[DFT (r2SCAN)] NaBa2AgO4 (P4/mmm, No. 123), evaluated at temperature T = 600 K: third- to second-order force ratio F3/F2 in percent at classical thermal displacements = 25, percentage of the inverse lifetime of heat-carrying phonons due to four-phonon collisions = 15, wave-like tunneling share of κL in percent = 13